With r²SCAN, we obtain for Sc3Ni (space group Immm) a reflectance trough wavelength of 410 nm and a reflectance at the dip minimum of 42 %.
Calculations on TiNi2Cu (space group Pmmn) with r²SCAN yield a reflectance trough wavelength of 470 nm and a reflectance at the dip minimum of 54 %.
Calculations on BaCu$_2$Al (space group P6$_3$/mmc, hexagonal) with r²SCAN yield a reflectance trough wavelength of 420 nm and a reflectance at the dip minimum of 25 %.
With r²SCAN, we obtain for ScGeO (space group P4/nmm) a reflectance trough wavelength of 740 nm and a reflectance at the dip minimum of 41 %.
With r²SCAN, we obtain for ZrCoRuSi$_2$ (space group I$\bar{4}$m2, tetragonal) a reflectance trough wavelength of 390 nm and a reflectance at the dip minimum of 40 %.
Calculations on Ni3Au2In2 (space group R-3m) with r²SCAN yield a reflectance trough wavelength of 520 nm and a reflectance at the dip minimum of 42 %.
With r²SCAN, we obtain for ScMn$_2$Ni$_9$ (space group P4/mmm, tetragonal) a reflectance trough wavelength of 720 nm and a reflectance at the dip minimum of 50 %.
With r²SCAN, we obtain for Zn3Ga (space group Pm-3m) a reflectance trough wavelength of 570 nm and a reflectance at the dip minimum of 78 %.
With r²SCAN, we obtain for ZrPdAu (space group I4mm) a reflectance trough wavelength of 410 nm and a reflectance at the dip minimum of 39 %.
With r²SCAN, we obtain for Y$_3$PbC (space group Pm$\bar{3}$m, cubic) a reflectance trough wavelength of 410 nm and a reflectance at the dip minimum of 36 %.
With r²SCAN, we obtain for YMg$_2$Cu$_4$ (space group I4/mmm, tetragonal) a reflectance trough wavelength of 500 nm and a reflectance at the dip minimum of 52 %.
With r²SCAN, we obtain for CaIrP (space group Pmc2$_1$, orthorhombic) a reflectance trough wavelength of 580 nm and a reflectance at the dip minimum of 37 %.